Relaxed structures from a DFT study of Sn on In's site next to a vacancy of In in InGaAs2 (P-4m2)

They can include metastable forms and reference structures, such as a clean host or a free molecule. Learned potentials proposed many of the starting structures, and made any amorphous part.

A periodic cell (As128Ga64In62Sn, net moment 2 μB), relaxed in r2SCAN:
255
Lattice="-16.6121 0 11.8449 16.6121 0 11.8449 0 16.6121 -11.8449" pbc="T T T"
As 0.041 14.563 -10.238
Ga -2.052 14.547 -8.892
As 2.08 16.582 -7.521
In -4.156 12.468 -5.921
In 0.001 12.466 -5.922
In 4.153 12.453 -5.911
In 0.009 16.604 -5.922
In 8.296 16.604 -5.922
As 0.005 6.228 -4.331
As -4.159 10.388 -4.325
As -0.001 10.384 -4.325
As 4.152 10.379 -4.314
As -8.349 14.549 -4.295
As -4.175 14.541 -4.315
As -0.011 14.536 -4.313
As 4.152 14.537 -4.318
As 8.316 14.536 -4.313
Ga -6.236 10.389 -2.958
Ga -2.08 10.381 -2.963
Ga 2.074 10.375 -2.956
Ga 6.231 10.375 -2.956
Ga -2.095 14.536 -2.956
Ga 2.074 14.533 -2.958
Ga 6.231 14.533 -2.958
Ga -6.262 14.552 -2.954
Ga -10.442 14.656 -2.921
As -2.077 8.303 -1.601
As 2.075 8.293 -1.6
As -6.255 12.466 -1.597
As -2.091 12.457 -1.597
As 2.072 12.454 -1.596
As 6.233 12.454 -1.596
In 0.023 4.138 -0.002
In -4.139 4.152 -0.002
In -8.297 8.314 0.002
In -4.149 8.306 0.004
In 0 8.296 -0.001
In 4.152 8.261 -0.003
In 4.152 12.442 -0.003
In -8.315 12.487 0.027
In -4.171 12.462 0
In -0.01 12.456 -0.003
In 8.315 12.456 -0.003
Sn -12.46 12.621 0.071
As -12.46 14.862 1.445
As 4.153 1.952 1.568
As -4.14 2.075 1.598
As 0.024 2.059 1.593
As -8.298 6.234 1.594
As -4.147 6.229 1.602
As 0.003 6.219 1.597
As 4.152 6.162 1.588
As 8.302 6.219 1.597
As -12.46 10.44 1.581
As -8.301 10.391 1.599
As -4.151 10.386 1.602
As -0.003 10.377 1.594
As 4.152 10.354 1.591
As 8.308 10.377 1.594
As 12.456 10.386 1.602
As -4.171 14.538 1.598
As -0.01 14.535 1.592
As 4.152 14.529 1.59
As 8.315 14.535 1.592
As 12.476 14.538 1.598
As -8.349 14.563 1.607
Ga -14.442 14.519 2.913
Ga -10.477 14.519 2.913
Ga 2.072 14.537 2.95
Ga 6.233 14.537 2.95
Ga 2.101 2.037 2.952
Ga -6.223 2.073 2.959
Ga -2.058 2.067 2.952
Ga -10.376 6.24 2.952
Ga -6.225 6.228 2.964
Ga -2.068 6.227 2.966
Ga 2.08 6.206 2.958
Ga 6.225 6.206 2.958
Ga 10.373 6.228 2.966
Ga -14.554 10.411 2.971
Ga -10.366 10.411 2.971
Ga -6.224 10.387 2.968
Ga -2.072 10.386 2.968
Ga 2.074 10.371 2.952
Ga 6.231 10.372 2.952
Ga 10.377 10.386 2.968
Ga 14.529 10.388 2.968
Ga -6.255 14.547 2.953
Ga -2.086 14.538 2.958
Ga 10.39 14.538 2.958
As -2.072 0.001 4.328
As -6.232 4.148 4.326
As -2.072 4.145 4.321
As 2.087 4.133 4.321
As 6.218 4.133 4.321
As -10.391 8.318 4.311
As -6.228 8.307 4.325
As -2.07 8.309 4.331
As 2.079 8.295 4.318
As 6.226 8.295 4.319
As 10.375 8.309 4.331
As -14.528 12.473 4.329
As -10.391 12.473 4.329
As -6.233 12.469 4.323
As -2.069 12.467 4.332
As 2.073 12.454 4.309
As 6.232 12.454 4.309
As 10.374 12.467 4.332
As 14.538 12.469 4.323
As -10.387 16.582 4.323
As -2.077 16.61 4.325
As 10.381 16.61 4.325
In -4.154 0 5.923
In 4.152 0.001 5.921
In -8.315 4.142 5.926
In -4.153 4.146 5.922
In 0.003 4.143 5.92
In 4.152 4.149 5.929
In 8.302 4.143 5.92
In -16.609 8.309 5.918
In -12.46 8.309 5.924
In -8.311 8.309 5.918
In -4.151 8.307 5.925
In 0.01 8.315 5.93
In 4.152 8.303 5.92
In 8.295 8.315 5.931
In 12.456 8.307 5.925
In -8.308 12.466 5.923
In -4.151 12.468 5.923
In 0.016 12.479 5.934
In 4.152 12.462 5.899
In 8.289 12.479 5.933
In 0.005 16.61 5.925
In 8.299 16.61 5.925
As -12.46 2.099 7.486
As -8.331 2.066 7.528
As -4.17 2.072 7.528
As -0.007 2.071 7.525
As 4.152 2.073 7.53
As 8.311 2.071 7.525
As 12.475 2.072 7.528
As -12.46 6.228 7.512
As -8.312 6.228 7.514
As -4.156 6.227 7.519
As 0 6.229 7.518
As 4.152 6.232 7.524
As 8.305 6.229 7.518
As 12.461 6.227 7.518
As -8.307 10.384 7.52
As -4.148 10.388 7.52
As 0.017 10.401 7.536
As 4.153 10.392 7.513
As 8.288 10.401 7.536
As -4.132 14.541 7.53
As 4.153 14.532 7.491
As 0.042 14.549 7.551
Ga -10.418 2.007 8.901
Ga -6.258 2.068 8.886
Ga -2.09 2.073 8.885
Ga 2.072 2.075 8.886
Ga 6.233 2.075 8.886
Ga 10.395 2.074 8.884
Ga -14.532 6.214 8.882
Ga -10.387 6.214 8.882
Ga -6.236 6.223 8.881
Ga -2.081 6.227 8.882
Ga 2.073 6.227 8.882
Ga 6.232 6.227 8.882
Ga 10.386 6.227 8.882
Ga 14.541 6.224 8.881
Ga -6.227 10.381 8.882
Ga -2.071 10.389 8.887
Ga 2.1 10.389 8.897
Ga 6.205 10.389 8.897
Ga -6.212 14.536 8.889
Ga -2.045 14.552 8.891
Ga 2.135 14.657 8.924
As -14.531 4.128 10.223
As -10.389 4.129 10.224
As -6.246 4.149 10.247
As 14.551 4.149 10.247
As -2.087 4.153 10.246
As 2.072 4.156 10.249
As 6.232 4.156 10.249
As 10.392 4.153 10.246
As -10.383 8.293 10.245
As -6.231 8.303 10.244
As -2.081 8.309 10.244
As 2.068 8.31 10.247
As 6.237 8.31 10.247
As 10.386 8.308 10.244
As -6.216 12.457 10.248
As -2.052 12.466 10.248
As -6.339 0.004 10.267
As -2.123 0 10.253
As 2.064 -0.001 10.25
As 6.241 -0.001 10.25
As 10.428 0 10.253
As 2.102 12.502 10.262
As 6.203 12.502 10.262
As -14.186 0.035 10.356
As -10.734 0.036 10.355
In -16.404 0.001 11.807
In -8.516 0 11.807
In -4.225 0.001 11.842
In -0.028 0 11.839
In 4.152 0.002 11.841
In 8.333 0 11.839
In 12.53 0.001 11.842
In -12.46 4.048 11.824
In -8.33 4.138 11.843
In -4.168 4.152 11.843
In -0.009 4.156 11.842
In 4.152 4.173 11.843
In 8.314 4.156 11.842
In -8.307 8.296 11.844
In -4.158 8.306 11.848
In -0.01 8.314 11.847
In 4.152 8.333 11.823
In -4.136 12.462 11.845
In 0.008 12.487 11.872
As -8.331 2.059 13.438
As -4.167 2.075 13.443
As -0.01 2.077 13.437
As 4.152 2.087 13.436
As 8.315 2.077 13.437
As -4.161 6.229 13.447
As -0.009 6.235 13.439
As 4.152 6.263 13.439
As -0.007 10.391 13.444
Ga -10.408 2.037 14.797
Ga -6.249 2.067 14.796
Ga -2.084 2.074 14.804
Ga 2.071 2.078 14.796
Ga 6.234 2.078 14.796
Ga -2.083 6.228 14.809
Ga 2.068 6.24 14.797
As -6.236 0.001 16.173
As 2.074 0 16.156
As 6.231 0 16.156
As -6.235 4.145 16.166
As -2.075 4.148 16.171
As 2.071 4.161 16.151
As 6.234 4.161 16.151
As -2.079 8.307 16.17
As 2.083 8.318 16.156
In 4.152 4.163 17.742
In -4.154 0 17.768
In 4.153 0.012 17.757
In -4.154 4.146 17.767
In 0.008 4.142 17.771
As 0.023 2.066 19.373
Ga 2.111 2.006 20.746
Ga -2.049 2.068 20.731
As -1.969 0.004 22.112

A periodic cell (As128Ga64In62Sn), relaxed in r2SCAN:
255
Lattice="-16.6121 0 11.8449 16.6121 0 11.8449 0 16.6121 -11.8449" pbc="T T T"
As 0.056 14.512 -10.235
Ga -2.046 14.524 -8.892
As -2.07 16.601 -7.521
As 2.09 16.593 -7.521
In -4.148 12.459 -5.921
In 0.033 12.466 -5.933
In -4.155 16.603 -5.921
In 0.009 16.606 -5.923
In 8.296 16.606 -5.923
As -0.002 6.231 -4.325
As -4.176 10.389 -4.315
As -0.006 10.39 -4.324
As 4.152 10.387 -4.321
As -8.352 14.526 -4.298
As -4.18 14.529 -4.313
As -0.009 14.533 -4.317
As 4.152 14.534 -4.315
As 8.314 14.533 -4.317
Ga 2.072 6.229 -2.963
Ga -2.091 10.386 -2.961
Ga 2.074 10.384 -2.96
Ga 6.231 10.384 -2.96
Ga -2.095 14.536 -2.957
Ga 2.073 14.543 -2.955
Ga 6.232 14.543 -2.956
Ga -6.271 14.52 -2.947
As -2.088 8.306 -1.601
As 2.072 8.304 -1.598
As -6.373 12.455 -1.572
As -2.135 12.46 -1.593
As 2.061 12.461 -1.596
As 6.244 12.461 -1.596
As -10.416 16.585 -1.585
As -6.255 16.606 -1.595
In -0.011 4.143 0.001
In -4.159 4.154 0.004
In -4.169 8.307 -0.002
In -0.009 8.302 -0.005
In 4.152 8.293 -0.003
In -8.555 12.446 -0.001
In -4.243 12.458 0.001
In -0.034 12.461 -0.004
In 4.152 12.461 -0.003
In 8.338 12.46 -0.004
In -16.599 16.584 0.022
In -8.321 16.584 0.022
Sn -12.46 16.49 0.087
As -12.459 10.729 1.432
As -12.46 14.226 1.392
As -4.156 2.074 1.603
As -0.005 2.066 1.599
As 4.152 2.055 1.586
As -8.319 6.247 1.599
As -4.161 6.233 1.603
As -0.01 6.224 1.591
As 4.152 6.208 1.593
As 8.315 6.223 1.591
As -8.375 10.386 1.611
As -4.178 10.383 1.599
As -0.014 10.382 1.59
As 4.152 10.377 1.589
As 8.319 10.382 1.59
As 12.483 10.383 1.599
As -8.363 14.513 1.61
As -4.175 14.534 1.599
As -0.012 14.539 1.59
As 4.152 14.544 1.587
As 8.317 14.539 1.59
As 12.48 14.534 1.599
Ga 2.068 6.216 2.948
Ga 6.237 6.216 2.948
Ga -14.392 10.375 2.912
Ga -10.527 10.375 2.912
Ga -6.271 10.391 2.947
Ga 2.07 10.379 2.949
Ga 6.235 10.379 2.949
Ga -14.417 14.54 2.912
Ga -10.502 14.539 2.912
Ga 2.072 14.536 2.948
Ga 6.233 14.536 2.948
Ga 2.06 2.049 2.974
Ga -6.237 2.077 2.966
Ga -2.081 2.071 2.967
Ga -10.399 6.246 2.967
Ga -6.245 6.235 2.961
Ga -2.081 6.23 2.964
Ga 10.386 6.23 2.964
Ga -2.089 10.385 2.959
Ga 10.393 10.385 2.959
Ga -6.261 14.524 2.953
Ga -2.086 14.535 2.959
Ga 10.39 14.535 2.959
As 2.082 4.142 4.312
As 6.223 4.142 4.312
As -6.238 4.154 4.328
As -2.076 4.152 4.326
As -10.396 8.318 4.324
As -6.241 8.317 4.321
As -2.075 8.312 4.328
As 2.067 8.295 4.3
As 6.238 8.295 4.3
As 10.38 8.312 4.328
As -14.518 12.462 4.299
As -10.401 12.462 4.3
As -6.247 12.457 4.326
As -2.08 12.462 4.325
As 2.071 12.458 4.307
As 6.233 12.458 4.307
As 10.385 12.462 4.325
As 14.552 12.457 4.326
As -10.398 16.593 4.324
As -6.237 16.601 4.324
As -2.071 16.607 4.331
As 10.376 16.606 4.331
In 4.152 0.008 5.938
In -8.317 4.147 5.929
In 4.152 4.148 5.924
In -12.46 4.163 5.917
In -4.157 4.153 5.922
In 0.005 4.155 5.921
In 8.299 4.155 5.921
In -16.598 8.313 5.918
In -12.46 8.301 5.93
In -8.321 8.313 5.918
In -4.158 8.314 5.921
In 0.012 8.317 5.931
In 4.152 8.278 5.884
In 8.292 8.317 5.931
In 12.462 8.314 5.921
In 4.152 12.449 5.906
In -12.46 12.464 5.916
In -8.34 12.466 5.912
In -4.16 12.459 5.923
In 0.007 12.461 5.928
In 8.297 12.461 5.928
In -4.153 16.603 5.924
In 0.017 16.599 5.931
In 8.288 16.599 5.932
As -12.46 2.077 7.509
As -8.321 2.063 7.534
As -4.158 2.073 7.519
As 0.001 2.076 7.52
As 4.152 2.082 7.533
As 8.304 2.076 7.52
As 12.463 2.073 7.519
As -12.46 6.227 7.531
As -8.306 6.231 7.52
As -4.153 6.233 7.517
As 0.009 6.234 7.521
As 4.152 6.228 7.512
As 8.295 6.234 7.521
As 12.457 6.233 7.517
As 4.152 10.35 7.462
As -8.302 10.39 7.521
As -4.132 10.389 7.53
As 0.034 10.396 7.536
As 8.27 10.397 7.536
As -4.127 14.529 7.532
As 0.044 14.527 7.547
As 4.152 14.559 7.459
Ga -14.514 2.076 8.892
Ga -10.406 2.076 8.892
Ga -6.235 2.07 8.885
Ga -2.079 2.081 8.881
Ga 2.074 2.09 8.892
Ga 6.231 2.09 8.892
Ga 10.384 2.08 8.881
Ga -10.38 6.229 8.882
Ga -6.228 6.229 8.881
Ga -2.072 6.236 8.879
Ga 10.376 6.236 8.879
Ga 14.533 6.229 8.881
Ga 2.087 6.255 8.895
Ga 6.218 6.255 8.895
Ga -6.217 10.386 8.884
Ga -2.039 10.388 8.895
Ga 2.137 10.42 8.906
Ga 6.166 10.42 8.906
Ga 10.344 10.388 8.895
Ga 2.152 14.444 8.906
Ga 6.151 14.445 8.906
Ga -6.212 14.536 8.887
Ga -2.036 14.52 8.898
As -2.09 0.003 10.246
As 2.072 0.009 10.249
As 6.233 0.009 10.249
As 10.395 0.003 10.246
As -6.224 4.149 10.245
As 14.529 4.149 10.245
As -14.546 4.15 10.247
As -10.374 4.15 10.247
As -2.075 4.159 10.244
As 2.078 4.169 10.248
As 6.227 4.169 10.247
As 10.38 4.159 10.244
As -10.38 8.304 10.247
As -6.219 8.306 10.244
As -2.058 8.308 10.249
As 10.363 8.308 10.249
As -2.053 16.606 10.249
As 2.12 8.326 10.252
As 6.185 8.326 10.253
As 2.457 12.439 10.314
As 5.849 12.439 10.314
As -6.173 12.46 10.252
As -1.935 12.455 10.273
As 2.109 16.585 10.259
In -4.169 -0.001 11.845
In -0.009 0.009 11.841
In 4.152 0.022 11.845
In 8.314 0.009 11.841
In 12.474 -0.001 11.845
In -12.46 4.144 11.821
In -8.296 4.142 11.846
In -4.148 4.154 11.849
In 0.002 4.173 11.845
In 8.303 4.172 11.845
In -8.298 8.302 11.84
In -4.138 8.307 11.843
In 0.036 8.328 11.838
In 8.269 8.328 11.838
In 0.248 12.445 11.843
In -4.065 12.457 11.846
In 4.152 4.205 11.851
In 4.152 8.484 11.947
As -8.303 2.066 13.444
As -4.151 2.074 13.448
As -0.004 2.087 13.436
As 4.152 2.106 13.434
As 8.309 2.087 13.436
As -4.146 6.233 13.448
As 0.011 6.247 13.444
As 4.152 6.292 13.434
As 0.068 10.386 13.456
Ga -10.367 2.049 14.819
Ga -6.227 2.071 14.812
Ga -2.071 2.077 14.811
Ga 2.075 2.09 14.794
Ga 6.23 2.09 14.794
Ga -2.062 6.235 14.806
Ga 2.092 6.246 14.812
Ga -2.036 10.391 14.792
As 2.068 0.007 16.145
As 6.237 0.007 16.145
As -6.231 4.152 16.171
As -2.07 4.154 16.173
As 2.077 4.157 16.165
As 6.228 4.157 16.165
As -2.066 8.317 16.166
As 2.089 8.319 16.169
In 4.152 0.021 17.725
In 0.01 4.147 17.774
In -4.15 4.153 17.767
As 0.014 2.063 19.379
Ga -2.072 2.07 20.73

A periodic cell (As128Ga64In62Sn), relaxed in HSE06:
255
Lattice="-16.6389 0 11.8529 16.6389 0 11.8529 0 16.6389 -11.8529" pbc="T T T"
As 0.083 14.548 -10.238
Ga -2.045 14.537 -8.897
As -2.073 16.619 -7.519
As 2.093 16.626 -7.502
In 0.009 8.325 -5.922
In -4.159 12.475 -5.926
In 0.033 12.483 -5.933
In 4.159 12.482 -5.926
In -4.166 16.619 -5.922
In 0.003 16.629 -5.916
In 8.315 16.629 -5.916
As -0.005 6.236 -4.329
As -4.205 10.408 -4.314
As -0.017 10.407 -4.324
As 4.159 10.403 -4.32
As -8.403 14.533 -4.286
As -4.21 14.543 -4.312
As -0.02 14.551 -4.317
As 4.159 14.554 -4.314
As 8.338 14.551 -4.317
Ga 2.073 6.236 -2.962
Ga -2.11 10.402 -2.962
Ga 2.072 10.399 -2.962
Ga -2.115 14.553 -2.957
Ga 2.07 14.562 -2.956
Ga 6.248 14.562 -2.956
Ga -6.309 14.534 -2.941
As -2.1 8.317 -1.597
As 2.072 8.314 -1.594
As -2.174 12.477 -1.583
As 2.053 12.479 -1.589
As 6.265 12.479 -1.589
As -10.451 16.612 -1.577
As -6.271 16.627 -1.59
As -6.472 12.471 -1.549
In -0.015 4.142 0
In -4.166 4.158 0.011
In -4.181 8.319 0.001
In -0.015 8.313 -0.01
In 4.159 8.303 -0.009
In -8.669 12.462 0.044
In -4.298 12.474 -0.002
In -0.055 12.478 -0.013
In 4.159 12.478 -0.014
In 8.373 12.477 -0.013
In -16.617 16.612 0.016
In -8.342 16.612 0.016
In -4.182 16.634 0.004
In 12.5 16.634 0.004
Sn -12.48 16.532 0.105
As -12.48 14.274 1.417
As -12.48 10.724 1.455
As -4.163 2.072 1.605
As -0.003 2.064 1.598
As 4.159 2.065 1.594
As -4.168 6.242 1.605
As -0.016 6.228 1.582
As 4.159 6.218 1.588
As 8.335 6.228 1.582
As -8.334 6.257 1.597
As -8.415 10.384 1.618
As -4.193 10.4 1.597
As -0.022 10.396 1.579
As 4.159 10.391 1.577
As 8.34 10.396 1.58
As 12.511 10.4 1.597
As -8.403 14.548 1.615
As -4.191 14.551 1.597
As -0.021 14.559 1.579
As 4.159 14.564 1.575
As 8.339 14.559 1.579
As 12.509 14.551 1.597
Ga 2.064 6.219 2.94
Ga 6.254 6.219 2.94
Ga -14.406 10.381 2.937
Ga -10.554 10.381 2.937
Ga -6.286 10.412 2.947
Ga 2.07 10.393 2.934
Ga 6.249 10.393 2.934
Ga -14.432 14.572 2.939
Ga -10.527 14.572 2.939
Ga 2.072 14.556 2.934
Ga 6.247 14.556 2.934
Ga -6.249 2.074 2.974
Ga -2.084 2.068 2.973
Ga 2.06 2.051 2.985
Ga -6.256 6.247 2.966
Ga -2.084 6.241 2.972
Ga 10.402 6.241 2.972
Ga -10.413 6.252 2.977
Ga -2.094 10.402 2.961
Ga 10.412 10.402 2.961
Ga -6.276 14.537 2.956
Ga -2.092 14.552 2.962
Ga 10.41 14.552 2.962
As 2.083 4.149 4.323
As 6.235 4.149 4.323
As -6.248 4.158 4.337
As -2.079 4.155 4.335
As -10.412 8.323 4.349
As -6.252 8.333 4.331
As -2.071 8.329 4.343
As 2.059 8.303 4.29
As 6.259 8.303 4.29
As 10.389 8.329 4.343
As -14.541 12.481 4.319
As -10.419 12.481 4.319
As -6.257 12.474 4.34
As -2.077 12.479 4.339
As 2.069 12.476 4.296
As 6.25 12.476 4.296
As 10.395 12.478 4.339
As 14.575 12.474 4.34
As -6.248 16.619 4.334
As -2.067 16.624 4.347
As 10.385 16.624 4.347
As -10.414 16.626 4.351
In 4.159 8.249 5.84
In -8.329 4.149 5.937
In 4.159 4.146 5.927
In -12.48 4.174 5.919
In -4.164 4.157 5.927
In 0.004 4.161 5.929
In 8.315 4.161 5.929
In -12.48 8.312 5.947
In -8.33 8.325 5.931
In -4.16 8.333 5.926
In 0.022 8.336 5.943
In 8.296 8.337 5.943
In 12.479 8.333 5.926
In -8.353 12.483 5.92
In -4.162 12.475 5.927
In 0.018 12.477 5.929
In 4.159 12.467 5.869
In 8.3 12.477 5.929
In -4.155 16.619 5.931
In 0.028 16.613 5.945
In 8.29 16.613 5.945
In 4.159 0.006 5.958
As 4.159 10.336 7.385
As 4.159 14.609 7.382
As -12.48 2.082 7.504
As -8.336 2.059 7.537
As -4.166 2.071 7.518
As -0.003 2.08 7.525
As 4.159 2.086 7.542
As 8.321 2.08 7.525
As 12.484 2.071 7.518
As -12.48 6.232 7.538
As -8.315 6.236 7.524
As -4.158 6.243 7.516
As 0.011 6.246 7.523
As 4.159 6.231 7.507
As 8.308 6.246 7.524
As 12.476 6.243 7.516
As -8.304 10.407 7.529
As -4.116 10.408 7.538
As -4.111 14.543 7.541
As 0.072 10.423 7.554
As 8.246 10.423 7.555
As 0.082 14.533 7.567
Ga -14.535 2.079 8.896
Ga -10.425 2.079 8.896
Ga -6.245 2.068 8.892
Ga -2.087 2.083 8.891
Ga 2.074 2.093 8.901
Ga 6.244 2.093 8.901
Ga 10.405 2.082 8.891
Ga -10.394 6.236 8.891
Ga -6.234 6.235 8.89
Ga -2.075 6.247 8.885
Ga 10.394 6.247 8.885
Ga 14.552 6.235 8.89
Ga 2.093 6.262 8.899
Ga 6.226 6.262 8.899
Ga -10.392 10.399 8.891
Ga -6.21 10.402 8.891
Ga -2.015 10.408 8.907
Ga 2.209 10.404 8.882
Ga 6.109 10.404 8.882
Ga 10.333 10.408 8.907
Ga -2.012 14.534 8.912
Ga 2.225 14.493 8.886
Ga 6.093 14.493 8.886
Ga -6.206 14.553 8.896
As -2.103 0 10.258
As 2.072 0.007 10.261
As 6.247 0.007 10.261
As 10.421 0 10.258
As -6.23 4.149 10.257
As 14.548 4.149 10.257
As -14.57 4.152 10.261
As -10.39 4.152 10.261
As -2.083 4.166 10.256
As 2.08 4.177 10.262
As 6.238 4.177 10.262
As 10.401 4.166 10.256
As -10.393 8.314 10.259
As -6.221 8.317 10.256
As -2.056 8.321 10.262
As 2.14 8.334 10.269
As 6.178 8.334 10.269
As 10.374 8.321 10.262
As -6.147 12.477 10.27
As -1.849 12.471 10.304
As 2.699 12.456 10.284
As 5.619 12.456 10.284
As -2.05 16.627 10.263
As 2.13 16.612 10.275
In -0.015 0.006 11.846
In 4.159 0.019 11.847
In 8.334 0.006 11.846
In -12.48 4.151 11.83
In -8.305 8.313 11.843
In 0.042 8.335 11.838
In 8.276 8.335 11.838
In -8.306 4.142 11.853
In -4.155 4.158 11.864
In -0.002 4.181 11.853
In 4.159 4.206 11.86
In 8.32 4.181 11.853
In -4.14 8.319 11.854
In -4.022 12.474 11.851
In 0.348 12.462 11.897
In 4.159 8.479 11.978
As -0.01 2.09 13.435
As 4.159 2.104 13.437
As 8.329 2.09 13.435
As 0.013 6.257 13.45
As -8.318 2.064 13.451
As -4.158 2.072 13.458
As -4.153 6.242 13.458
As 4.159 6.287 13.452
As 0.094 10.384 13.471
Ga -10.381 2.051 14.838
Ga -6.237 2.068 14.826
Ga -2.072 2.074 14.827
Ga 2.071 2.096 14.794
Ga 6.247 2.096 14.794
Ga -2.065 6.247 14.819
Ga 2.092 6.253 14.83
Ga -2.035 10.412 14.8
As 2.06 0.008 16.142
As 6.259 0.008 16.142
As -6.242 4.155 16.188
As -2.073 4.158 16.19
As 2.077 4.159 16.183
As 6.241 4.159 16.183
As -2.069 8.333 16.184
As 2.092 8.323 16.202
In 4.159 0.06 17.689
In 0.008 4.149 17.79
In -4.157 4.157 17.78
As 0.015 2.059 19.39
Ga -2.076 2.068 20.745
